Computed values

| Formula | Symmetry | System | Functional | Surface energy γ [J/m²] |
|---|---|---|---|---|
| NaMg2InSe4 | I-42m | (100) surface, 12.5 Å film | r2SCAN+D3(BJ) | 0.7 |
| Ti3N | R-3c | (10-10) surface, 4.4 Å film | DFT-r2SCAN | 2.4 |